r2SCAN+rVV10 run on (101)-oriented alpha-cristobalite SiO2 with 4.9 Q3 Si-OH surface sites per nm², band of the symmetric Hf-O stretch of O bonded to two Hf (mixed with the Hf-N stretch of N bonded to two C and Hf; Hf-O stretch of OH bonded to two Hf; one mode per cell) at the reacting site after the step Hf-O-H* + Hf(NMe2)4 → Hf-O-Hf(NMe2)3* + HNMe2 (earlier: HfCl4 binds at O-H and loses Cl as HCl, then H2O replaces the grafted group's Cl with OH, releasing HCl (three times)), cell area 1.6 nm² (remark: the product may have lower forms) finished: avg. bond length (stretching bonds) = 1.985 angstrom, longitudinal interatomic force constant (Cartesian IFC) of the bond = 15.9 eV/Å², band composition (share of the assigned motion) = 26 %
r2SCAN+rVV10 run on bare Cu(111) surface, band of the C-C stretch of CH bonded to two C (mixed with the C-C stretch of CH bonded to two C and Cu; bend of CH bonded to two C and Cu; one mode per cell) at the reacting site after the step RuCp2 → Ru(C5H5)* + C5H5*, cell area 0.9 nm² (remark: the product may have lower forms) finished: avg. bond length (stretching bonds) = 1.423 angstrom, longitudinal interatomic force constant (Cartesian IFC) of the bond = 26.7 eV/Å², band composition (share of the assigned motion) = 41 %
PBEsol run on hydroxyl-covered (0001) facet of hexagonal-phase La2O3 (10.0 OH/nm²), band of the O-H stretch of OH bonded to three La (the higher in wavenumber of 2 such; 3 modes per cell) at the reacting site before the step O-H* + MoO2Cl2 → O-MoO2Cl* + HCl, cell area 1.2 nm² (remark: one of several forms of this termination) finished: avg. bond length (stretching bonds) = 0.971 angstrom
rev-vdW-DF2 run on Si(111) with each topmost Si atom capped by a single H, band of the antisymmetric Si-C stretch of CH3 bonded to Si (mixed with the rock of CH3 bonded to Si; 2 modes per cell) at the reacting site after the step Si-H* + SiMe3(NMe2) → Si-SiMe3* + HNMe2, cell area 1.2 nm² (remark: the product may have lower forms) finished: avg. bond length (stretching bonds) = 1.884 angstrom
rev-vdW-DF2 run on clean (001) surface of Si0.5Ge0.5, 2×1-reconstructed, band of the Si-B stretch of BH2 bonded to Si (one mode per cell) at the reacting site after the step BH3(g) → BH2* + H* (at the two atoms of one dimer (bare Si and bare Si)), cell area 2.5 nm² (remark: the product may have lower forms) finished: avg. bond length (stretching bonds) = 1.947 angstrom
rev-vdW-DF2 run on hydroxylated monoclinic ZrO2(-111), with 4.5 bridging OH per nm², band of the O-H stretch of OH bonded to Hf and two Zr (one mode per cell) at the reacting site after the step O-HfCl3* + H2O → O-HfCl2(OH)* + HCl (earlier: HfCl4 binds at O-H and loses Cl as HCl), 1.3 nm² cell (remark: the product may have lower forms) finished: avg. bond length (stretching bonds) = 0.978 angstrom
PBEsol run on bare Ir(111), band of the C-H stretch of CH3 bonded to O (the 2nd highest in wavenumber of 3 such; one mode per cell) at the reacting site before the step OMe* + H* → MeOH (earlier: MeOH dissociates at a bond to H), 1.0 nm² cell finished: avg. bond length (stretching bonds) = 1.139 angstrom
r2SCAN+rVV10 run on unpassivated Ge(100) reconstructed into asymmetric dimers with p(2×2) periodicity, band of the Mo-O stretch of O bonded to Mo (one mode per cell) at the reacting site before the step MoO2Cl* → MoO2* + Cl* (earlier: MoO2Cl2 dissociates at its bond to Cl), cell area 1.3 nm² finished: avg. bond length (stretching bonds) = 1.680 angstrom, longitudinal interatomic force constant (Cartesian IFC) of the bond = 48.1 eV/Å²
rev-vdW-DF2 run on bare Mo(110) surface, band of the antisymmetric C-H stretch of CH3 bonded to Ga and Mo (one mode per cell) at the reacting site after the step GaMe3 → GaMe2* + Me*, cell area 1.1 nm² (remark: the product may have lower forms) finished: avg. bond length (stretching bonds) = 1.102 angstrom
PBEsol run on amorphous InGaZnO4 with no adsorbates, band of the Al-O stretch of O bonded to Al and two Zn (one mode per cell) at the reacting site after the step AlMe2* → AlMe* + Me* (earlier: AlMe3 monomer dissociates at its bond to Me), cell area 1.2 nm² (remark: one small patch, and a learned potential made the glass; the product may have lower forms) finished: avg. bond length (stretching bonds) = 1.732 angstrom
r2SCAN+rVV10 run on bare Rh(111) surface, band of the O-H stretch of OH bonded to three Rh (one mode per cell) at the reacting site after the step H2O → OH* + H* (H2O dissociates at a bond to H), cell area 1.0 nm² (remark: the product may have lower forms) finished: avg. bond length (stretching bonds) = 0.964 angstrom, longitudinal interatomic force constant (Cartesian IFC) of the bond = 48.8 eV/Å²
PBEsol run on bare W(110) surface, band of the C-C stretch of CH3 bonded to C (mixed with the C-C stretch of C bonded to three C and Ru; the lower in wavenumber of 2 such; one mode per cell) at the reacting site after the step Ru(dmbd)(CO)3 → Ru(dmbd)(CO)2* + CO* (dmbd = 2,3-dimethylbutadiene), cell area 1.1 nm² (remark: the product may have lower forms) finished: avg. bond length (stretching bonds) = 1.494 angstrom